Simulation summary

Al2O3 on GaN(0001), Ga atom (bonded to 2 O at 1.90 to 2.04 Å and 2 N at 1.92 to 1.93 Å; bonded to the added O; 0.8 Å into the GaN from the interface at the Ga face (0001) of GaN) at an N vacancy with added O (charge +1; 1.5 Å into the GaN from the interface at the Ga face (0001) of GaN) in a stack by r²SCAN ΔSCF on HSE06 geometries (remark: atoms' shifts narrowly missed their lab check; one small model of the interface; the glass has partly ordered) → core-level Ga 2p binding-energy shift (relative to the same atom without the defect) 0.89 eV
amorphous indium gallium oxide with an atomic In:Ga ratio of 1:5, Ga atom (neighbours O at 1.86, 1.92, 1.93 and 2.15 Å; H at 1.54 Å; nearest metal Ga at 3.04 Å; 1.54 Å from the defect) at interstitial H (charge -1; as H on metal; nearest metals Ga at 1.5 Å, Ga at 2.3 Å, Ga at 2.9 Å, Ga at 3.3 Å and In at 3.4 Å) by LAK ΔSCF on r²SCAN geometries (remark: not checked against measurements; a learned potential made the glass; usually not the lowest form at this charge; without the cell's charged background, about 0.2 eV higher per unit of positive charge) → core-level Ga 2p binding-energy shift (relative to its element's mean in the defect-free film) -0.48 eV
a-In–Ga–Zn–O with cation ratio In:Ga:Zn = 1:4:1, Ga atom (with a share of the trapped electrons; neighbours O at 1.85, 1.87 and 1.97 Å; nearest metal Ga at 2.42 Å; 1.68 Å from the defect) at an O vacancy holding one H (charge -1; as H on metal; the missing O was bonded to 3 Ga; nearest metals Ga at 1.6 Å, Ga at 1.7 Å, Ga at 2.1 Å, Ga at 3.4 Å and Ga at 3.5 Å) by HSE06 ΔSCF on r²SCAN geometries (remark: not checked against measurements; a learned potential made the glass; metals trap two of the electrons, and in HSE06 such forms are almost never as stable as charge +1; without the cell's charged background, about 0.2 eV higher per unit of positive charge) → core-level Ga 2p binding-energy shift (relative to its element's mean in the defect-free film) -0.76 eV
a-Ga2O3, Ga atom (neighbours O at 1.90, 1.92, 1.95 and 2.07 Å; H at 1.60 Å; nearest metal Ga at 2.95 Å; 1.6 Å from the defect) at interstitial H (charge -1; as H on metal; nearest metals Ga at 1.6 Å, Ga at 2.3 Å, Ga at 3.0 Å, Ga at 3.1 Å and Ga at 3.2 Å) by r²SCAN ΔSCF (remark: not checked against measurements; a learned potential made the glass; usually not the lowest form at this charge; without the cell's charged background, about 0.2 eV higher per unit of positive charge) → core-level Ga 2p binding-energy shift (relative to its element's mean in the defect-free film) -0.53 eV